* bare Mo(110) slab, reaction C4H10O3P* + H2 → BuPO3H2 + H* at a full inhibitor layer of butylphosphonic acid (bound by BuPO3H2 → PC4H10O3* + ½ H2; 5.9 per nm²), A = 1.54 nm², P = 10 Pa: transition-state theory on r²SCAN+rVV10 (remark: this method missed its lab check on layers' densities and losses; a higher saddle may lie on the way; a lower path may exist; other bonds change too) decadic logarithm of the reaction probability per incident molecule at 250 °C -12.8
* AlN(0001) surface (3/4 ML NH2 + 1/4 ML NH3 atop Al) bearing N-MoOCl3* formed from N-H* and MoOCl4 with release of HCl, reaction MoOCl3* + H2 → MoHCl3(OH)*, A = 1.00 nm², P = 10 Pa: transition-state theory on r²SCAN+rVV10 (remark: not checked against measurements; the polar slab has an unscreened field; the precursor's own reaction is doubtful; with estimated vibrations) log10 of the first-order pre-exponential factor for reaction of the adsorbed species in s⁻¹ at 250 °C 10.7, decadic logarithm of the rate coefficient in s⁻¹ for reaction out of the adsorbed state at 250 °C -7.6
* H-terminated Ru(0001) with one H atom in every fcc hollow, reaction Hf(MeCp)2Me(OMe) → C14H19HfO* + H* (by C-H scission; Hf(MeCp)2Me(OMe) = methoxo(methyl)bis(methylcyclopentadienyl)hafnium), slab cell with a surface area of 1.01 nm²: rev-vdW-DF2//r²SCAN+rVV10 (remark: r2SCAN+rVV10 missed its lab check on barriers; crowded by its periodic images) activation barrier from the adsorbed state 1.58 eV
* amorphous HfO2 surface with an OH density of 6.7 nm⁻², tetrakis(dimethylamido)hafnium adsorbed on a full inhibitor layer of butyltrihydroxysilane (bound by Si(nBu)(OH)3 + OH* → SiC4H11O3* + H2O; 4.2 per nm²), slab cell with a surface area of 1.19 nm²: transition-state theory on rev-vdW-DF2//r²SCAN+rVV10 (remark: not checked against measurements; one patch of a glass that a learned potential made; the reference layer relaxed to a lower form; with estimated vibrations) log10 of the molecular desorption rate constant in s⁻¹ at 150 °C 12.5
* clean TiN(100) surface, reaction [C2H5O]* + HfCl4 → Cl* + [C2H5O]HfCl3 at a full inhibitor layer of ethanol (bound by EtOH → C2H5O* + ½ H2; 6.7 per nm²), less one molecule per cell,, A = 1.78 nm², P = 10 Pa: transition-state theory on r²SCAN+rVV10 (remark: not checked against measurements; from a constrained structure, not a true saddle; in the adsorbed product the ligand only bridges to the surface; the constraint may raise the top; the products lie above the transition state; with estimated vibrations) log10 of the net turnover frequency in s⁻¹ at 150 °C, neglecting competing reactions 2.4, log10 of the net turnover frequency in s⁻¹ at 250 °C, neglecting competing reactions 1.7, log10 of the net turnover frequency in s⁻¹ at 350 °C, neglecting competing reactions 1.3
* bare W(110) slab, reaction [C7H5O2]* + MoCl5 → Cl* + [C7H5O2]MoCl4* at a full inhibitor layer of benzoic acid (bound by PhCOOH → C7H5O2* + ½ H2; 2.0 per nm²), slab cell with a surface area of 1.48 nm²: r²SCAN+rVV10 (remark: not checked against measurements) adsorbed-product state energy with respect to the isolated reactants -1.83 eV
* β-Si3N4(0001) with 6.0 OH and 6.0 NH per nm², carrying the product of Mo(cht)(CO)3 → Mo(cht)(CO)2* + CO, H2 adsorbed, slab cell with a surface area of 1.50 nm²: rev-vdW-DF2//r²SCAN+rVV10 (remark: not checked against measurements; the precursor's own reaction is doubtful; the slab has a lower form) adsorption energy for molecular (undissociated) adsorption, negative if favorable -0.08 eV
* Cu(100), with half a layer of Cl in fourfold hollows (c(2×2)), reaction Ru(tmm)(CO)3 → C7H5O3Ru* + H* (by C-H scission, on the surface's metal atoms; Ru(tmm)(CO)3 = tricarbonyl(trimethylenemethane)ruthenium), 1.01 nm² cell: r²SCAN+rVV10 Bader net atomic charge of the reacting C at the saddle point -0.33 e, Bader net atomic charge of the reacting H at the saddle point -0.08 e
* model of the native oxide film on cobalt, wurtzite CoO(0001) with bridging OH at a surface density of 5.7 nm⁻², reaction O-H* + MoO2Cl2 → O-MoO2Cl* + HCl at a full inhibitor layer of 3-hexyne (bound by hexyne + H* → C6H11*; 2.8 per nm²), slab cell with a surface area of 1.40 nm²: HSE06-D3(BJ)//r²SCAN+rVV10 (remark: not checked against measurements; a higher saddle may lie on the way; an unconfirmed saddle) energy of the transition state with respect to the separated reactants 0.65 eV, activation barrier from the adsorbed state 1.05 eV, E_TS(inhibited) − E_TS(uninhibited), each at its best site 2.18 eV
* bare Pt(111), reaction [C5H4N]* + Ru(tmm)(CO)3 → [C5H4N]Ru(tmm)(CO)2* + CO (Ru(tmm)(CO)3 = tricarbonyl(trimethylenemethane)ruthenium) at a full inhibitor layer of pyridine (bound by pyridine → C5H4N* + ½ H2; 4.2 per nm²), 1.67 nm² cell: rev-vdW-DF2//r²SCAN+rVV10 (remark: not checked against measurements; a structure isn't fully relaxed; other bonds change too; the top may be a constrained point on the way into the layer) energy of the transition state with respect to the separated reactants 2.55 eV
* La2O3(0001) (hexagonal, hydroxylated, 10.0 OH/nm²), tetrakis(dimethylamido)hafnium adsorbed on a full inhibitor layer of aniline (bound by aniline + OH* → C6H6N* + H2O; 3.3 per nm²), slab cell with a surface area of 1.20 nm²: r²SCAN+rVV10 (remark: not checked against measurements; the slab has a lower form; the surface has many forms, and lower ones may exist) adsorption energy for molecular (undissociated) adsorption, negative if favorable -0.79 eV
* Mo native oxide, modeled as a-MoO3 with 4.1 OH/nm², reaction Ru(EtCp)2 → C14H17Ru* + H* (by C-H scission; Ru(EtCp)2 = bis(ethylcyclopentadienyl)ruthenium) at a full inhibitor layer of acetic acid (bound by AcOH + OH* → C2H3O2* + H2O; 4.1 per nm²), slab cell with a surface area of 1.46 nm²: HSE06-D3(BJ)//r²SCAN+rVV10 (remark: not checked against measurements; a structure isn't fully relaxed; one patch of a glass that a learned potential made; other bonds change too; the reference layer relaxed to a lower form) energy of the transition state with respect to the separated reactants -0.22 eV, E_TS(inhibited) − E_TS(uninhibited), each at its best site -0.22 eV, adsorbed-product state energy with respect to the isolated reactants -0.79 eV